Simulation summary

a-InGaZnO₄ (cooling rate 270 K/ps), O atom (bonded to 1 In, 1 Ga and 1 Zn at 1.81 to 2.16 Å), non-defective cell, melt-quench realization 5; r2SCAN with semicore states (remark: such values missed their lab check; a learned potential made the glass; the sign means little, as η is near 1); ¹⁷O quadrupole coupling C_Q (eQV_zz/h) 4.05 MHz